At the r²SCAN with semicore states level, the 24 In atoms in underdense amorphous InGaZnO₄ of density 5.53 g/cm³ (pristine structure from quench run 3) (remark: such values missed their lab check, which had only other elements; a learned potential made the glass) shows a mean size of the quadrupole coupling C_Q of ¹¹⁵In (over all) of 205 MHz, a mean size of the quadrupole coupling C_Q of ¹¹⁵In (over the 9 bonded to 5 O) of 239 MHz and a mean size of the quadrupole coupling C_Q of ¹¹⁵In (over the 13 bonded to 6 O) of 183 MHz.